Simulation summary

HfZr2Pt4Sb4 (space group I-42m) was studied in r²SCAN, where its minimum hafnium–platinum bond distance d_min equals 2.66 Å, its minimum platinum–antimony bond distance d_min equals 2.71 Å and its minimum zirconium–platinum bond distance d_min equals 2.71 Å. Zr2MnRu5B2 (space group P4/mbm) was studied in r²SCAN, where its minimum ruthenium–boron bond distance d_min equals 2.20 Å, its minimum manganese–ruthenium bond distance d_min equals 2.61 Å and its minimum zirconium–boron bond distance d_min equals 2.64 Å. NbSbF10 (space group P-1) was studied in r²SCAN+rVV10, where its minimum niobium–fluorine bond distance d_min equals 1.81 Å and its minimum antimony–fluorine bond distance d_min equals 1.86 Å. Within r²SCAN, IrCuAu (space group P4/nmm) is found to have a shortest Ir–Ir distance of 2.64 Å, a minimum iridium–copper bond distance d_min of 2.66 Å and a minimum copper–gold bond distance d_min of 2.72 Å. Within r²SCAN+U+rVV10, Na3Tl3VCl8 (space group R-3m) is found to have a minimum vanadium–chlorine bond distance d_min of 2.54 Å, a minimum sodium–chlorine bond distance d_min of 2.76 Å and a minimum thallium–chlorine bond distance d_min of 3.15 Å. Ni(AsF6)2 (space group P-1) was studied in r²SCAN+U+rVV10, where its minimum arsenic–fluorine bond distance d_min equals 1.68 Å and its minimum nickel–fluorine bond distance d_min equals 2.01 Å. Within r²SCAN+rVV10, KThPt2Sb2 (space group P-3m1) is found to have a minimum platinum–antimony bond distance d_min of 2.64 Å, a minimum thorium–platinum bond distance d_min of 3.09 Å and a minimum potassium–antimony bond distance d_min of 3.55 Å. BaLaTe4 (space group C2/m) was studied in r²SCAN+rVV10, where its shortest Te–Te distance equals 2.77 Å, its minimum lanthanum–tellurium bond distance d_min equals 3.23 Å and its minimum barium–tellurium bond distance d_min equals 3.42 Å. Within r²SCAN, GaAl2C (space group R-3m) is found to have a minimum aluminum–carbon bond distance d_min of 2.07 Å and a minimum gallium–aluminum bond distance d_min of 2.47 Å. Within r²SCAN+rVV10, RbTlB2Cl8 (space group P-3) is found to have a minimum boron–chlorine bond distance d_min of 1.85 Å, a minimum rubidium–chlorine bond distance d_min of 3.26 Å and a minimum thallium–chlorine bond distance d_min of 3.50 Å. Within r²SCAN+rVV10, HfZr3Bi2Sb2 (space group P3m1) is found to have a minimum hafnium–antimony bond distance d_min of 2.83 Å, a minimum zirconium–antimony bond distance d_min of 2.85 Å, a minimum hafnium–bismuth bond distance d_min of 3.00 Å and a minimum zirconium–bismuth bond distance d_min of 3.03 Å. Within r²SCAN+rVV10, C16H8S3 (space group Pmn2_1) is found to have a minimum carbon–hydrogen bond distance d_min of 1.08 Å, a shortest C–C distance of 1.36 Å and a minimum carbon–sulfur bond distance d_min of 1.73 Å.